Simulation summary

polar orthorhombic HfO2 (Pca2_1), complex formed by an O interstitial and an O interstitial, charge -1, spin 1/2, about C1 symmetry, nucleus: O with 1 O at 1.43 Å and 3 Hf at 2.08 to 2.69 Å, part of the defect, 3.0 Å from the atom with the most spin by hybrid DFT (HSE06) (remark: this charge is never the stable one; the electron may be partly the host's own) → a_iso(¹⁷O) 0.07 MHz, electron–nuclear dipolar coupling constant T for ¹⁷O (A∥ = A_iso + 2T) -0.36 MHz, ¹⁷O quadrupolar coupling constant C_Q -17.5 MHz, quadrupolar asymmetry parameter η_Q 0.26, N↑ − N↓ in the atom's Voronoi cell 0.000 electrons
alpha-Al2O3 (R-3c), Ir on Al's site, charge -2, spin 1, about C3 symmetry, nucleus: O with 3 Al at 1.78 to 1.91 Å and 1 Ir at 2.32 Å, 2.32 Å from the atom with the most spin, mean of 3 alike by DD-PBE0 on HSE06 geometries (remark: this charge is never the stable one) → a_iso(¹⁷O) -39.7 MHz, electron–nuclear dipolar coupling constant T for ¹⁷O (A∥ = A_iso + 2T) -6.07 MHz, ¹⁷O quadrupolar coupling constant C_Q 2.30 MHz, N↑ − N↓ in the atom's Voronoi cell 0.077 electrons